First-principles data

optB88-vdW//rev-vdW-DF2 predicts that dissociation of adsorbed CuI into Cu and I on the Al-terminated (001) surface of θ-CuAl2 at a CH3CH(CH2)CH3 precoverage of 3.4 nm⁻² (cell cross-section 1.46 nm^2) (remark: the same calculation in rev-vdW-DF2 missed its lab check on clean surfaces' barriers; the surface itself rearranges; DFT didn't follow the whole path) has an activation energy from the adsorbed reactant of 0.23 eV, a reverse barrier height, Eb,rev, from products at infinite separation on the surface of 0.61 eV, a transition-state energy relative to the gas-phase reactant of -3.06 eV and a TS energy shift, covered minus clean surface, gas-referenced of -0.16 eV.

r2SCAN+rVV10//rev-vdW-DF2 gives the reaction AlH3(N(CH3)3)* → AlH2(N(CH3)3)* + H* on Mo(110) precovered with 2.3 (Cp) per nm² (cell cross-section 1.75 nm^2) (remark: the same calculation in rev-vdW-DF2 missed its lab check on clean surfaces' barriers; it may split as it lands) an activation energy from the adsorbed reactant of 0.11 eV.

RPBE//rev-vdW-DF2 predicts that the reaction SiH2I* → SiHI* + H* on Co/Si-terminated CoSi2(110) has an activation energy from the adsorbed reactant of 0.16 eV.

rev-vdW-DF2 predicts that CH2CHCH2(ads) → CH2CHCH(ads) + H(ads) on Ni-terminated δ-Ni2Si(100) (axes b < a < c), Si-precovered at 11.5 nm⁻² (cell cross-section 1.05 nm^2) (remark: this method missed its lab check on clean surfaces' barriers; the surface itself rearranges; the barrier may be too high, as the path starts above the reactants' lowest state) has an activation energy from the adsorbed reactant of 1.45 eV.

r2SCAN+rVV10//rev-vdW-DF2 gives the reaction TaCp2(NH)* → TaCp(NH)* + (Cp)* on N-terminated ε-TaN(10-11) (remark: the same calculation in rev-vdW-DF2 missed its lab check; the barrier may be far too high, as the path may not begin at the reactant's lowest pose; an earlier saddle may be higher) an activation energy from the adsorbed reactant of 0.77 eV.

optB88-vdW//rev-vdW-DF2 gives the reaction Ni(Me-amd)2* → Ni(Me-amd)* + Me-amd* on Al/Ni-terminated NiAl(110) precovered with 2.4 Me-amd per nm² (1.64 nm² cell, Me-amd: N,N'-dimethylacetamidinate) (remark: the same calculation in rev-vdW-DF2 missed its lab check on clean surfaces' barriers; an adsorbed state may be short-lived; the barrier may be far too high, as the path may not begin at the reactant's lowest pose; the saddle has no imaginary mode on a rigid slab) an activation energy from the adsorbed reactant of 0.55 eV.

r2SCAN+rVV10//rev-vdW-DF2 predicts that the elementary step CH3CH2O* + * → CH3CHO* + H* on Ni(111) (remark: the same calculation in rev-vdW-DF2 missed its lab check) has an activation energy from the adsorbed reactant of 0.98 eV.

r2SCAN+rVV10//rev-vdW-DF2 predicts that the elementary step AlI3* → AlI2* + I* on CoAl(110) (Al/Co termination, CO precoverage 6.6 nm⁻²) (cell cross-section 0.91 nm^2) (remark: the same calculation in rev-vdW-DF2 missed its lab check on clean surfaces' barriers; the saddle has no imaginary mode on a rigid slab; the layer rearranges into a higher form than its reference, and a lower one may exist; the slab's lower magnetic state isn't used) has an activation energy from the adsorbed reactant of 0.49 eV and a transition-state energy relative to the gas-phase reactant of -1.20 eV.

RPBE//rev-vdW-DF2 gives H atom transfer from adsorbed CH3CH2CH2 to the Si-terminated Mo5Si3(110) surface, leaving CH3CHCH2* an activation energy from the adsorbed reactant of 1.20 eV.

optB88-vdW//rev-vdW-DF2 predicts that the elementary step CH2CH* + * → CH2C* + H* on Rh(100) (remark: the same calculation in rev-vdW-DF2 missed its lab check) has an activation energy from the adsorbed reactant of 0.48 eV.

RPBE//rev-vdW-DF2 predicts that the reaction CNH2* → CNH* + H* on Al/Cu-terminated η2-CuAl(001) (axes b < c < a) has an activation energy from the adsorbed reactant of 1.33 eV.

rev-vdW-DF2 gives cleavage of the Al(C2H5)–acac bond of adsorbed Al(C2H5)(acac) on the Al-terminated (10-11) surface of Ni2Al3 (acac: acetylacetonate) (remark: this method missed its lab check) an activation energy from the adsorbed reactant of 1.26 eV.

optB88-vdW//rev-vdW-DF2 gives the reaction N2* → 2 N* on Si-terminated NbSi2(10-12) precovered with 5.9 N per nm² (1.53 nm² cell) (remark: the same calculation in rev-vdW-DF2 missed its lab check on clean surfaces' barriers; the surface itself rearranges; the layer rearranges into a lower form than its reference; counts from the reactant's rearranged layer) an activation energy from the adsorbed reactant of 0.71 eV and a reverse barrier height, Eb,rev, from products at infinite separation on the surface of 2.03 eV.

r2SCAN+rVV10//rev-vdW-DF2 predicts that the reaction AlI3* → AlI2* + I* on Al/Sc-terminated Al3Sc(111) precovered with 16.4 Al per nm² (1.16 nm² cell) (remark: the same calculation in rev-vdW-DF2 missed its lab check on clean surfaces' barriers; the surface itself rearranges; the layer rearranges into a lower form than its reference; an adsorbed state may be short-lived; counts from the reactant's rearranged layer) has an activation energy from the adsorbed reactant of 0.25 eV.

r2SCAN+rVV10//rev-vdW-DF2 predicts that Al(CH3)3_ad → Al(CH3)2_ad + CH3_ad on F-precovered RuAl(100) (Al-term., 14.9 F_ad/nm²) (cell cross-section 1.07 nm^2) (remark: the same calculation in rev-vdW-DF2 missed its lab check on clean surfaces' barriers; the surface itself rearranges) has an activation energy from the adsorbed reactant of 0.48 eV and a reverse barrier height, Eb,rev, from products at infinite separation on the surface of 1.25 eV.

optB88-vdW//rev-vdW-DF2 gives the reaction Ru(CH2CHCHCH2)(PhEt)* → Ru(PhEt)* + CH2CHCHCH2* on Ru(10-15) precovered with 1.2 PhEt per nm² (1.69 nm² cell, PhEt: ethylbenzene) (remark: the same calculation in rev-vdW-DF2 missed its lab check on clean surfaces' barriers; an adsorbate's ring lies on the surface, and has nearly left its metal; the barrier may be too high, as the path starts above the reactants' lowest state; the saddle has no imaginary mode on a rigid slab) an activation energy from the adsorbed reactant of 0.64 eV.